Calculated properties

formula & symmetry & system & functional & remark & result \\
\hline
YMg2Au & Cmcm & - & r²SCAN & - & volume 22.8 Å³/atom \\
ZrOs2Si2 & Pbca, no. 61 & - & r²SCAN & - & shear modulus 93 GPa; Young's modulus 247 GPa \\
K2VSbSe2S3(011) & P21/m, no. 11 & slab: large & the study of adsorption in HSE06+D4 (starting from r²SCAN+rVV10's structures) & - & adsorption energy of H by HSE06+D4 -0.21 eV \\
LaSn(010) & Cmcm, no. 63 & - & r²SCAN & - & work function 2.36 eV \\
TiRe2FeAl2 & C2/m, no. 12 & - & r²SCAN & - & magnetic moment 0.00 μB/atom \\
CdBe4Te5 & C2, no. 5 & hydrogen interstitial & r²SCAN+rVV10, against HSE06's band edges & - & defect's deepest level, from the nearer band edge 0.76 eV; defect's donor level, below the conduction-band bottom 1.90 eV; defect's acceptor level, above the valence-band top 0.76 eV; formation energy of interstitial H⁺ at the valence-band top 1.33 eV \\
CaPd2Ga & Fm-3m & - & r²SCAN & - & volume 17.4 Å³/atom \\
CuZnTe2 & R3m, no. 160 & - & optB86b-vdW & - & density 5.96 g/cm³; energy above competing phases 50 meV/atom; states at Fermi level 0.48 per eV per atom \\
Ba3Sr4O7 & Immm & - & r²SCAN & - & bulk modulus 82 GPa \\
CsScRu(CN)6 & F-43m & - & HSE & - & calculated band gap 4.22 eV \\
Hf8HgGa2C4Bi4 & Pmm2, no. 25 & - & r²SCAN+rVV10 & - & mean surface energy of the equilibrium shape 0.42 J/m²; share of the equilibrium shape on its main form of face 80 %; flatness of the equilibrium shape 7.45; elongation of the equilibrium shape 1; sphericity of the equilibrium shape 0.51; formation energy of a 5 nm particle -0.552 eV per atom \\
SnTeO4F2 & P-421m, no. 113 & non-spin-polarized & r²SCAN+rVV10 & - & calculated least direct gap 2.19 eV \\
Y2AuAlO5 & P-6m2 & - & HSE & - & calculated least direct gap 3.94 eV \\
K4Bi2H & P42/mbc, no. 135 & - & r²SCAN & the magnetic order is undecided & magnetic moment 0.14 μB/atom \\
Mg3CdZn2As4 & P42mc & - & r²SCAN & - & magnetic moment 0.00 μB/atom \\
Fe4CoAs4 & I4/m, no. 87 & - & r²SCAN & - & magnetic moment 1.30 μB/atom \\
Ge3SeS2 & Pnma, no. 62 & - & r²SCAN+rVV10 & - & density 4.52 g/cm³; cohesive energy 3.77 eV/atom \\
NaSi6N4 & Cc, no. 9 & neutral missing nitrogen atom & r²SCAN & - & change of the net moment by a vacancy 0.00 μB \\
Sc2HfPb2N2 & P-3m1, no. 164 & - & r²SCAN & - & density 9.41 g/cm³; energy above competing phases 104 meV/atom; cohesive energy 5.48 eV/atom; states at Fermi level 0.62 per eV per atom \\
Ag3ZnO4 & R-3m, no. 166 & - & r²SCAN+rVV10 & - & volume 17.7 Å³/atom \\
Sr3(BO3)2 & R-3c & - & r²SCAN+rVV10 & - & mean surface energy of the equilibrium shape 1.01 J/m²; share of the equilibrium shape on its main form of face 26 %; flatness of the equilibrium shape 1.58; elongation of the equilibrium shape 1; sphericity of the equilibrium shape 0.92; formation energy of a 5 nm particle -3.039 eV per atom \\
MgGe2S2 & P-3m1, no. 164 & - & r²SCAN & - & density 3.61 g/cm³; energy above competing phases 22 meV/atom; cohesive energy 3.87 eV/atom \\
Ca5LuGe3(010) & Imm2, no. 44 & - & GGA-PBEsol & - & work function 2.74 eV \\
Er3NiRhSi4 & P-6, no. 174 & neutral missing erbium atom & r²SCAN+rVV10 & 4f moments left out & change of the net moment by a vacancy 0.00 μB \\